Simulation summary

La11Au12SiBi16 in P1, no. 1
functional: HSEsol
mass density: 11.25 g/cm3
energy relative to competing phases: 58 meV atom⁻¹

Hf5Se4 in I4/m, no. 87
functional: r2SCAN meta-GGA
mass density: 10.52 g/cm3
energy relative to competing phases: 138 meV atom⁻¹
E_coh: 5.72 eV per atom
N(EF): 0.37 per eV per atom

CsW2O6 in Fd-3m, no. 227
functional: DFT (PBEsol)
mass density: 7.20 g/cm3
energy relative to competing phases: 33 meV atom⁻¹
N(EF): 0.68 per eV per atom

rocksalt YBi
functional: r²SCAN+rVV10
mass density: 7.94 g/cm3
energy relative to competing phases: -265 meV atom⁻¹
E_coh: 4.59 eV per atom
N(EF): 0.11 per eV per atom